Calculated properties

elementary step cyclo[C(C)CCHCHCHCH]* → cyclo[C(C)CCCHCHCH]* + H* on the Ru(10-15) surface by rev-vdW-DF2 (remark: not checked against measurements) → surface reaction energy ΔE, each adsorbate in its own cell 0.36 eV
CH₃OH(ads) → CH₃(ads) + OH(ads) on F-covered Mo(110), initial F coverage 10.7 atoms nm⁻², 1.12 nm² cell by RPBE//rev-vdW-DF2 (remark: not checked against measurements; the layer rearranges into a lower form than its reference; the layer has a lower arrangement that the search missed) → surface reaction energy ΔE, each adsorbate in its own cell -1.34 eV